Computed values

Calculations on Zr substituting for Ni at the NiSi(010)/Si(001) interface (0.84×10¹⁴ cm⁻²) with r2SCAN (remark: another sort of site lies lower; a nearly equal site gives another shift; an idealized interface; this method failed its lab check) yield a bulk-to-interface segregation energy ΔE_seg (NiSi bulk reference) of -1.46 eV and a change in electron barrier height upon doping of -0.03 eV.
With r2SCAN+rVV10, we obtain for HgAsP (P-1) a Hg-site Vzz of -23.9 ×10²¹ V/m², an asymmetry parameter of the electric field gradient at Hg of 0.20, a size of the Hg NMR quadrupolar coupling CQ of 224 MHz and a highest nuclear quadrupole resonance frequency of mercury of 113 MHz.